crystal	space group	case	theory	volume [A^3/atom]
SrPtF6	Fm-3m	+4.5% biaxial strain in the (001) plane	r2SCAN meta-GGA	22